| Compound | Symmetry | Method | R(450 nm) [%] | R(550 nm) [%] | R(633 nm) [%] | R(650 nm) [%] |
|---|---|---|---|---|---|---|
| trigonal lanthanum gold tin silicide La₂Au₂SnSi | P3m1 | DFT-r2SCAN | 44 | 43 | 49 | 50 |
| tetragonal intermetallic ScPd₆In | P4/mmm | DFT-r2SCAN | 62 | 62 | 56 | 55 |
| rhombohedral zirconium niobium molybdenum carbide Zr₂NbMoC₄ | R3m | DFT-r2SCAN | 38 | 43 | 48 | 51 |
| La2CuZnAl6 | P4mm | DFT-r2SCAN | 57 | 59 | 60 | 60 |
| hexagonal intermetallic ZrAgIn | P6₃/mmc | DFT-r2SCAN | 47 | 49 | 56 | 57 |
| rhombohedral intermetallic Li₈Pb₃ | R3̄m | DFT-r2SCAN | 48 | 30 | 42 | 43 |
| FeNi3 | Imm2 | DFT-r2SCAN | 61 | 65 | 66 | 66 |
| Sc4Pt3Al16 | P4/mmm | DFT-r2SCAN | 55 | 57 | 56 | 57 |